First-principles data

InScO$_3$ (R3c, rhombohedral), at 12 GPa by AM05 => electron effective mass m* 0.41 m_e
PbGaCo$_3$Mn$_3$ (P4mm, tetragonal) by r²SCAN => electronic density of states near the Fermi level (within about 0.2 eV) 0.737 states/eV per atom, spin polarization near the Fermi level -45.30 %, highest spin moment of any atom 3.481 μB
cubic In$_2$O$_3$ by PBEsol => heat of formation -1.65 eV atom⁻¹; vs measured: formation enthalpy -221.3 kcal/mol (298 K)
ordered In$_{0.75}$Al$_{0.25}$P (P-43m, cubic), +1.2% biaxial strain in the (001) plane by WC => hole effective mass m$_h$* harmonically averaged over directions 0.211 m_e, energy difference ΔE with respect to the unstrained lattice 1.797 meV/atom, average in-plane stress (tensile positive) 1.120 GPa
Pb$_2$Co$_3$S$_2$ (R-3m, rhombohedral) by PBEsol => magnetization M 0.13 μB per atom
GeBi$_2$SeTe$_3$ (R3m, rhombohedral) by optB88-vdW (remark: doubtful: it includes the strain energy of another functional's geometry) => heat of formation -0.23 eV atom⁻¹
marcasite-type RuAs$_2$, +1.5% uniaxial strain along [010], other dimensions held by WC (remark: without LO-TO splitting) => ω$_{max}$(Γ) 292 cm^-1
LuLaK$_2$Te$_4$ (C2/m, monoclinic) by vdW-DF-cx (remark: doubtful: it includes the strain energy of another functional's geometry) => heat of formation -1.44 eV atom⁻¹
SbB2P3 (P3m1) by PBEsol => electronic density of states near the Fermi level (within about 0.2 eV) 0.174 states/eV per atom
Sn$_2$Ag$_3$Ni$_3$ (P4mm, tetragonal), at 10 GPa by PBE => electronic density of states near the Fermi level (within about 0.2 eV) 0.449 states/eV per atom
CsCrFe4O7 (Cmc21) by PBE+U => heat of formation -1.70 eV atom⁻¹
Sr3ZrHfTiO9 (Amm2), -1.5% biaxial strain in the (100) plane by LDA => atomic volume 12.7 Å3/atom